First-principles data

When AlHf7Ge15AsO48 in No. 1 (spin-restricted) is calculated with r2SCAN, the crystal density is 5.40 g/cm^3 and the cohesive energy (E_coh) is 5.73 eV/atom. We ran r2SCAN on Ni3IrSe8 in No. 148 and found that its maximum atomic magnetic moment μ_max is 1.04 μB, its saturation magnetization is 0.00 T, its absolute spin polarisation at the Fermi level is 0.00 % and its energy of the lowest non-ferromagnetic order relative to the ferromagnetic state is -100 meV per magnetic atom. When Sr3Ti4O11 in No. 65 is calculated with HSE06, the computed direct band gap is 3.46 eV. When Lu7HfW11SbO48 in No. 1 is calculated with r2SCAN, the V/N is 19.9 Å^3/atom. When Cu3Pa7O19 in P63/m is calculated with r2SCAN, the crystal density is 8.00 g/cm^3, the energy relative to competing phases is 39 meV atom⁻¹ and the cohesive energy (E_coh) is 7.10 eV/atom. When a neutral vacancy on the Te sublattice (V_{Te}) in chalcopyrite LiInTe2 is calculated with r²SCAN+rVV10, the net magnetic moment of the vacancy supercell relative to the pristine supercell is 0.00 μB. When ScGeH3CO3 in No. 148 is calculated with r²SCAN+D4, the V/N is 13.0 Å^3/atom. We ran r2SCAN on MnPtB in No. 63 and found that its maximum atomic magnetic moment μ_max is 3.40 μB, its saturation magnetization is 0.00 T, its absolute spin polarisation at the Fermi level is 0.00 % and its energy of the lowest non-ferromagnetic order relative to the ferromagnetic state is -32 meV per magnetic atom. We ran r2SCAN on LiBa3Cu5Ag in No. 11 and found that its incompressibility is 29 GPa. When Sc2AuIn in No. 123 is calculated with r2SCAN, the magnetic moment is 0.00 μB per atom. When AlF4 in No. 141 is calculated with r2SCAN, the self-trapped hole (STH) binding energy is 0.88 eV and the hole polaron level depth (ε_pol − E_VBM) is 1.87 eV. When BaLa2W6Si6C3 in No. 123 is calculated with r2SCAN, the γ (most stable face and termination) is 0.15 J/m2 and the work function of the most stable termination of the lowest-energy surface is 2.23 eV.